| Formula | Symmetry | Theory | Elastic constant (C11) [GPa] | Elastic constant (C12) [GPa] | Elastic constant (C13) [GPa] | Elastic constant (C22) [GPa] | Elastic constant (C23) [GPa] | Elastic constant (C33) [GPa] |
|---|---|---|---|---|---|---|---|---|
| AgCu2Pt | Cmmm, No. 65 | r²SCAN | 245 | 164 | 117 | 184 | 158 | 251 |